Formula & Case & Functional & Remark & E_CBM − E_CBM(GaAs) for the most stable facet in HSE06 [eV] & Hybrid-functional (HSE06) hole barrier ΔEv from GaAs for the most stable surface [eV] & Lower of the HSE06 electron and hole injection barriers from GaAs [eV] \\
\hline
delafossite-type NdCuO2 & (01-12) face, against: GaAs & band alignment (HSE06, as a correction to r2SCAN+rVV10) & 4f levels left out & 2.21 & 0.11 & 0.11 \\